DFT results

Crystal  Space group  Method  Remark  top zone-centre optical mode [cm⁻¹]
HfMoN4Zr2  Pmmm  SevenNet-0 (machine-learned potential)  without LO-TO splitting  476